First-principles data

According to HSE06 hybrid DFT, the Zn3Ni2Ti2 (0001) surface (R-3m) (thickness t = 12.4 Å) has an electron work function of 4.31 eV.
At the HSE06 hybrid DFT level, Hf7Zr3 (Immm) shows a near-Fermi-level density of states (DOS, window half-width ≈ 0.2 eV) of 0.860 states/eV per atom.
According to HSE06+D3(BJ), a S_{Se} center (site 2 of 3) in NiPd3Se8 (C2/m) (substitution level 1/24) has a near-Fermi-level density of states (DOS, window half-width ≈ 0.4 eV) of 0.295 states/eV per atom.
At the vdW-DF3-opt2 level, PtFeTi2Sb2 (I-42d) shows a theoretical min. direct gap of 0.855 eV.
According to DFT (PBEsol), TiSbP3 (Pm) (remark: doubtful: the cell and its end members may not have kept one structure) has a TiP4–TiSb4 mixing energy (Cmmm endmembers as reference) of 66.71 meV/atom.
At the RS-DDH level, a neutral Li interstitial in Li2PbF6 (R3) (36-atom cell) shows a theoretical energy of the lowest unoccupied state relative to the highest occupied state of 3.719 eV, a total spin magnetic moment of the cell of 1 μ_B and a largest local spin magnetic moment μ_spin of 0.258 μ_B.
At the evGW0@r2SCAN level, the RuCa2H6 (111) surface (Fm-3m) (thickness t = 4.1 Å) (remark: doubtful) shows a theoretical bandgap energy of 4.63 eV.
At the DFT-LDA level, Pt4Se3S (Pm-3m) (remark: doubtful: it includes the strain energy of another functional's geometry) shows a formation energy per atom of -0.03 eV atom⁻¹.
According to BEEF-vdW, a neutral O interstitial in CoPdSb2 (P-3m1) (36-atom cell, from the pure elements) (remark: doubtful: it includes the strain energy of another functional's geometry) has a formation energy of 0.73 eV.
Measurements on TiBaO3 (tetragonal, P4mm) find a band gap of 3.3 eV. According to LC-ωPBE, rhombohedral TiBaO3 has a theoretical largest eigenvalue gap in the neighborhood of the Fermi level of 9.711 eV and a theoretical energy of the lowest unoccupied state relative to the highest occupied state of 9.711 eV.
At the r2SCAN+D3(BJ)-ATM level, Sn2Zn13Pt20Mg5 (C2/m) (intermediate pair configuration) shows a near-Fermi-level density of states (DOS, window half-width ≈ 0.4 eV) of 0.211 states/eV per atom.
According to r2SCAN meta-GGA, a Bi_{Sb} center in GaIn3As2Sb2 (Pmm2) (substitution level 1/8) has a substitutional energy of 0.45 eV.
According to PET-OMat-S (machine-learned potential), Co7Ni (Fm-3m) has a ΔE_mix vs. Fm-3m Ni and Fm-3m Co of -4.691 meV/atom, a VRH Poisson's ratio of 0.260, a polycrystalline longitudinal sound velocity of 5.769 km/s, a polycrystalline shear wave velocity of 3.286 km/s and an elastic Debye temperature θD of 491.3 K.
At the r2SCAN+SOC level, the SnHgCa (10-10) surface (P63mc) (thickness t = 12.5 Å) shows a near-Fermi-level density of states (DOS, window half-width ≈ 0.2 eV) of 0.384 states/eV per atom.
According to HSE06 hybrid DFT, Cu3Pd3Cr (P63/m) (remark: not the ground state) has a theoretical bandgap energy of 0.00 eV.
At the r2SCAN meta-GGA level, the (100) surface of CsGdTe4 (P4/nbm) (10.2 Å film) shows a surface formation energy of 0.37 J m⁻².
According to DFT-LDA, a Cr_{Mo} center (site 4 of 5) in Mo5NbTi (Fmm2) (with 20% chromium) has a near-Fermi-level density of states (DOS, window half-width ≈ 0.4 eV) of 0.905 states/eV per atom.
At the DFT (PBEsol) level, the pyrite LiO2 (001) surface (thickness t = 9.6 Å) shows a near-Fermi-level density of states (DOS, window half-width ≈ 0.2 eV) of 0.809 states/eV per atom.
At the DFT (PBEsol) level, AuFe2Zr3 (P4/mmm) shows a unit-cell parameter a of 3.083 Å, a length of lattice vector c of 10.47 Å, a ρ of 9.718 g cm⁻³, a mean nearest-neighbour (NN) spacing of 2.747 Å and a smallest interatomic separation of 2.692 Å.
According to r2SCAN meta-GGA, a Te_{S} center (next to 5 Ag) in Ag5LaBa2S6 (C2/m) (substitution level 1/12) has a unit-cell parameter a of 14.19 Å, a lattice constant b of 4.281 Å, a length of lattice vector c of 11.35 Å, an average distance from the dopant site to its 5 nearest neighbors of 2.838 Å and a volume change per atom of 2.603 %.
At the HSE06 hybrid DFT level, the Pt4V (110) surface (I4/m) (thickness t = 13.0 Å) shows a theoretical bandgap energy of 0.00 eV.
At the HISS level, a H_{i}^{0} center in Ti2HfC2N (I4mm) (supercell size: 30 atoms) shows a near-Fermi-level density of states (DOS, window half-width ≈ 0.4 eV) of 0.185 states/eV per atom.
According to rVV10, the ZrPdAs2 (100) surface (P4/nmm) (thickness t = 9.7 Å) has an electron work function of 4.67 eV.
According to HSE06 hybrid DFT, the InMnTi2 (110) surface (P4/mmm) (thickness t = 8.5 Å) has a theoretical bandgap energy of 0.00 eV.